First-principles data

* Ru(0001), with a quarter layer of O in hcp hollows (2×2), surface Ru atom (bonded to H, O and 9 Ru; 1.2 Å below the adsorbate-free surface's top heavy atom; one of 2 alike) beside reacted SiH2(NEt2)2 (split into C8H20N2Si (on O and Ru) and 2 × H (on Ru)), coverage 0.57 per nm²: RPBE ΔSCF on r2SCAN+rVV10 geometries (remark: its lab check passed, but had no case like this; other products may be lower) binding energy of the Ru 3d5/2 photoemission line (zero at the Fermi level, calibrated using one measured line) 280.02 eV, binding energy offset of the ruthenium 3d5/2 photoemission peak from the substrate's own peak 0.03 eV